First-principles data

[r2SCAN] Cl substituting for Si at the coincidence interface of tetragonal MoSi2(110) with TiN(001), A = 1.06 nm² per solute, coincidence lattice of 6:12 surface meshes, azimuthal rotation 1.7°, TiN strained by 2.7% and -3.8% (remark: not checked against measurements; an idealized interface, with no sites tried inside the TiN): segregation energy from a substitutional site in bulk MoSi2 (negative if bound) (most stable site) = -2.75 eV